According to r2SCAN, a Zn atom (bonded to 4 O; 3.23 Å from the defect) at an O vacancy (charge 0; the missing O was bonded to 1 In, 1 Ga and 2 Zn; nearest metals Ga at 1.8 Å, In at 2.3 Å, Zn at 2.5 Å, Zn at 2.5 Å and Zn at 3.2 Å) in amorphous InGaZnO4 (remark: not checked against measurements; a learned potential made the glass; with the core hole its sign may differ) has an initial-state Zn 1s core-level binding energy shift relative to the Zn average in the defect-free film of 0.53 eV and an initial-state contribution to the Zn 1s binding energy shift, referenced to the same atom with no defect present of 0.04 eV.
According to r2SCAN, a Zn atom (bonded to 3 O; 2.74 Å from the defect) at an O vacancy (charge 0; the missing O was bonded to 4 Zn; nearest metals Zn at 1.6 Å, Zn at 1.7 Å, Zn at 1.8 Å, Zn at 1.9 Å and Zn at 2.7 Å) in amorphous oxide with a metal composition of In:Ga:Zn = 1:3:6 (remark: not checked against measurements; a learned potential made the glass; with the core hole its sign may differ) has an initial-state Zn 1s core-level binding energy shift relative to the Zn average in the defect-free film of 0.68 eV and an initial-state contribution to the Zn 1s binding energy shift, referenced to the same atom with no defect present of 0.20 eV.